First-principles data

MgSn5O6 (space group Cm), +0.8% uniaxial strain along [010]; CHGNet 0.3.0 (machine-learned potential); average volume per atom: 19.9 Å3/atom
Pb₅C₃Ge₂ (space group R3m); MACE-MPA-0 (machine-learned potential); average volume per atom: 22.3 Å3/atom
TiZrO4 (space group I-4m2); r2SCAN meta-GGA; average volume per atom: 12.9 Å3/atom
In₂GeHfO₇ (space group Cm); DFT (PBE); average volume per atom: 14.8 Å3/atom